Formula & Case & Functional & Result \\
\hline
the first intermediate in the aqueous cleavage of the Si-Si bond of SiH2(OH)-SiH3 (a cluster model of silicon) by NH2O⁻ & 3 further explicit waters, etchant at 1 mol/L, associative path; at this point: adduct & B3LYP-D4/C-PCM & length of the Si–Si bond to the leaving group 2.366 Å \\
transition state in the aqueous oxidation of the Si-Si bond of Si(SiH3)3-SiH3 (a cluster model of silicon) by H2O2 with HCl & 3 further explicit waters, etchant at 1 mol/L, its parts already together, one-step oxidation; at this point: 2 Si-O bonds form, Si-Si breaks, O-O breaks and 2 H transfers & B3LYP-D4/C-PCM & length of the Si–Si bond to the leaving group 2.424 Å; magnitude of the imaginary vibrational frequency 435 cm^-1; incipient Si–O bond length 2.666 Å; attack angle relative to the bond to the leaving group 44 ° \\
the first transition state in the aqueous cleavage of the Si-Si bond of SiH2(SiH3)-SiH3 (a cluster model of silicon) by water & 6 further explicit waters, in pure water, direct path with no adduct; at this point: Si-O forms, Si-Si breaks and 2 H transfers & B3LYP-D4/C-PCM & length of the Si–Si bond to the leaving group 2.836 Å; magnitude of the imaginary vibrational frequency 79 cm^-1; incipient Si–O bond length 1.752 Å; attack angle relative to the bond to the leaving group 175 ° \\
third transition state in the aqueous cleavage of the Si-Si bond of SiH(SiH3)(OH)-SiH3 (a cluster model of silicon) by water (helped by NH3) & 3 further explicit waters, etchant at 1 mol/L, associative path; at this point: H transfer & B3LYP-D4/C-PCM & length of the Si–Si bond to the leaving group 3.985 Å; magnitude of the imaginary vibrational frequency 1060 cm^-1 \\
intermediate of Si-Si bond oxidation by HO$_2$⁻ in water, computed on the Si(OH)$_3$-SiH(SiH$_3$)$_2$ cluster model of silicon & 3 further explicit waters, etchant at 1 mol/L, multistep oxidation; at this point: adduct & B3LYP-D4/C-PCM & length of the Si–Si bond to the leaving group 2.381 Å \\
intermediate in the aqueous cleavage of the Si-Si bond of SiH2-SiH2 in the ring SiH2(SiH2)4 (a cluster model of amorphous silicon) by water & 3 further explicit waters, in pure water, direct path with no adduct; at this point: with the bond broken and a new group on the center & B3LYP-D4/C-PCM & length of the Si–Si bond to the leaving group 4.179 Å; Si–O distance to the incoming group 1.676 Å; angle between the newly formed bond and the leaving-group bond 44 ° \\
intermediate in the aqueous cleavage of the Si-Si bond of SiH2(OH)-SiH3 (a cluster model of silicon) by HF with H3O⁺ & 3 further explicit waters, etchant at 1 mol/L, its parts already together, associative path; at this point: adduct & B3LYP-D4/C-PCM & length of the Si–Si bond to the leaving group 2.347 Å; Si–F distance to the incoming group 1.705 Å; angle between the newly formed bond and the leaving-group bond 100 ° \\
second saddle point on the aqueous HF$_2$⁻ cleavage path of the Si-Si bond of Si(SiH$_3$)F$_2$-SiH$_3$ (cluster model of silicon) & 6 further explicit waters, etchant at 1 mol/L, associative path; at this point: Si-F forms and H transfer & B3LYP-D4/C-PCM & length of the Si–Si bond to the leaving group 2.370 Å; magnitude of the imaginary vibrational frequency 119 cm^-1; incipient Si–F bond length 2.327 Å; attack angle relative to the bond to the leaving group 76 ° \\
second saddle point on the aqueous OH⁻ cleavage path of the Si-Si bond of SiH$_2$(SiH$_3$)-SiH$_3$ (cluster model of silicon) & 6 further explicit waters, etchant at 1 mol/L, associative path; at this point: Si-Si breaks & B3LYP-D4/C-PCM & length of the Si–Si bond to the leaving group 2.887 Å; magnitude of the imaginary vibrational frequency 62 cm^-1 \\
second transition state in the aqueous cleavage of the Si-Si bond of SiH(OSiH3)2-SiH3 (a cluster model of silicon's native oxide) by NH2O⁻ & 3 further explicit waters, etchant at 1 mol/L, associative path; at this point: Si-Si breaks & B3LYP-D4/C-PCM & length of the Si–Si bond to the leaving group 3.043 Å; magnitude of the imaginary vibrational frequency 67 cm^-1 \\